DFT results

| compound | symmetry | system | method | remark | result |
|---|---|---|---|---|---|
| Hf1 S2 Se2 Zr1 | P2$_{1}$/m | free-standing 2D crystal, layer number N = 1 | HSE06+D3 | - | E$_{vac}$ − E$_{VBM}$ 6.47 eV |
| AgLuTe2 | P-3m1 | - | PET-MAD-S 1.6 (machine-learned potential) | - | mean atomic volume 27.9 Å^3/atom |
| Al1 As1 Se1 Zn1(11-20) slab | R3m | 8.0 Å slab | MACE-MPA-0 (machine-learned potential) | - | surface energy γ 0.49 J/m² |
| MgScCo4B4 | P4/mmm | neutral Sc vacancy, 40-atom cell | r2SCAN meta-GGA | - | density of states N(E) averaged over approximately E$_{F}$ ± 0.4 eV 0.360 states/eV per atom |
| Zn3S2Se | Cmc21 | - | HSE06 hybrid DFT | - | lattice parameter along the a axis 3.897 angstrom; b-axis length 20.25 angstrom; c lattice constant 6.387 angstrom; crystallographic density D$_{x}$ 4.471 g cm⁻³; average nearest-neighbor distance 2.368 angstrom; minimum nearest-neighbour distance 2.347 angstrom |
| Pt5 Ta1 | - | (110)-oriented film, roughly 14 Å in thickness, a {311} face of the cubic parent, outermost platinum substituted with nickel | r2SCAN meta-GGA | - | density of states N(E) averaged over approximately E$_{F}$ ± 0.2 eV 0.750 states/eV per atom |
| B6 Ca1 V2 | Immm | - | MACE-MPA-0 (machine-learned potential) | - | mean atomic volume 9.7 Å^3/atom |
| Br1 F2 Rb1(11-20) slab | R-3m | 6.8 Å slab | GW (G0W0@PBE) | doubtful | calculated smallest valence-to-conduction band gap at the same k-point 7.851 eV |
| InSnBi | I4mm | - | DFT (PBEsol) | without LO-TO splitting | highest-frequency Γ mode without LO–TO splitting 100 1/cm |
| double perovskite MgLa$_{2}$GeO$_{6}$ | - | Ta$_\text{Mg}$ defect, 1 out of 4 | r2SCAN meta-GGA | - | net spin magnetic moment per cell 3 Bohr magnetons; largest atomic spin magnetic moment 1.133 Bohr magnetons |
| CrAlF6 | R-3 | Cd substituting for Al, 1 in 4 | r2SCAN meta-GGA | - | net spin magnetic moment per cell 11 Bohr magnetons; largest atomic spin magnetic moment 2.541 Bohr magnetons |
| Ag2 La1 Zn1(10-10) slab | R-3m | 7.9 Å slab | r2SCAN meta-GGA | - | average nearest-neighbor distance 2.804 angstrom; distance between the top and bottom atomic planes of the slab 6.338 angstrom; minimum nearest-neighbour distance 2.618 angstrom |
| fluorite-type platinum dialuminide | - | As$_\text{Pt}$ defect, 1 out of 16 | SG4 | - | density of states N(E) averaged over approximately E$_{F}$ ± 0.4 eV 0.363 states/eV per atom |
| tetragonal sodium alanate | - | neutral V$_\text{H}$ defect, relative to the pure elements, supercell of 60 atoms | HSE06 hybrid DFT | doubtful: it includes the strain energy of another functional's geometry | ΔE$_{f}$ 1.41 eV |
| Sc3PdO | I4/mcm | (100) surface, 12.1 Å film | r2SCAN meta-GGA | - | surface energy γ 1.46 J/m² |
| Hf1 Se2 Te6 Ti1 Zr2 | P1 | - | optPBE-vdW | doubtful: it includes the strain energy of another functional's geometry | E$_{form}$ -0.95 eV atom⁻¹ |
| Al1 Fe3 Ge1(10-11) slab | R-3m | 4.2 Å slab | DFT (PBEsol) | - | average nearest-neighbor distance 2.377 angstrom; distance between the top and bottom atomic planes of the slab 3.316 angstrom; minimum nearest-neighbour distance 2.336 angstrom |
| Mo3 S4 Se6 W2 | Cm | free-standing 2D crystal, layer number N = 1 | rev-vdW-DF2 | - | E$_{vac}$ − E$_{VBM}$ 5.61 eV |
| Co2 Ni2 Ru1(1 0 0) slab | C2/m | 7.2 Å slab | HSE06 hybrid DFT | doubtful | workfunction 4.40 eV |
| 2H-BaNiO3 | P63/mmc | - | HSE06 hybrid DFT | - | calculated maximum bandgap in the neighbourhood of the Fermi energy 3.330 eV; calculated HOMO-LUMO gap 3.330 eV |
| CaYSe2 | P4/mmm | Na substituting for Ca, 1 in 8 | r2SCAN meta-GGA | - | density of states N(E) averaged over approximately E$_{F}$ ± 0.4 eV 0.274 states/eV per atom |
| Ga5 In1 Sb6 | R3 | neutral In$_\text{Ga}$ defect (site 2 of 3), simulation box of 24 atoms | r2SCAN meta-GGA | - | average outward breathing displacement of the defect's nearest neighbours 0.130 angstrom; max. displacement of host atoms 0.132 angstrom |
| Ca2 O3 V1 | C2/m | neutral v$_\text{Ca}$ defect, simulation box of 48 atoms | r2SCAN meta-GGA | - | average outward breathing displacement of the defect's nearest neighbours 0.150 angstrom; max. displacement of host atoms 0.184 angstrom |
| Mg4Au2Zn | R-3m | In substituting for Zn, 1 in 7 | DFT-LDA | - | density of states N(E) averaged over approximately E$_{F}$ ± 0.4 eV 0.287 states/eV per atom |